At the r2SCAN meta-GGA level, Mn4Pd5Cu (#47) shows a shear modulus of elasticity of 67.4 GPa, an E of 175 GPa, a Poisson's ratio of 0.30, a calculated density of 9.38 g/cm³, a bulk modulus B of 147 GPa and a universal elastic anisotropy index of 1.1. According to r2SCAN+rVV10, Cs3AgS2 (R-3c) has a calculated bandgap of 2.46 eV. At the r2SCAN+U level, Ca2CrO3(PO4) (#8) shows a pressure coefficient of the band gap dE_g/dP of -4.5 meV/GPa, a calculated slope of Eg versus the natural logarithm of volume of 0.38 eV, a calculated V(∂Eg^dir/∂V) of 0.18 eV, a logarithmic volume derivative of the magnetic moment of 0.18 and a bulk modulus B of 84.7 GPa. At the r2SCAN meta-GGA level, Y4RuAu3 (#123) shows a calculated bandgap of 0.00 eV. According to r2SCAN+rVV10, CsAsCl6 (#15) has a nearest-neighbour bond length d(As–Cl) of 2.26 Å and a nearest-neighbour bond length d(Cs–Cl) of 3.53 Å. According to r2SCAN meta-GGA, La2MnN3 (Immm) has an average partial charge on lanthanum by Bader partitioning of 1.83 e, an average partial charge on manganese by Bader partitioning of 1.26 e and an average partial charge on nitrogen by Bader partitioning of -1.64 e. At the r2SCAN meta-GGA level, Ca6In5Bi (#65) shows a reflectance (λ = 450 nm) of 55 %, a reflectance (λ = 550 nm) of 57 %, a reflectance (λ = 633 nm) of 65 % and a reflectance (λ = 650 nm) of 65 %. At the r2SCAN meta-GGA level, La2TeO6 (P321) shows an average partial charge on lanthanum by Bader partitioning of 2.23 e, an average partial charge on tellurium by Bader partitioning of 3.42 e and an average partial charge on oxygen by Bader partitioning of -1.32 e.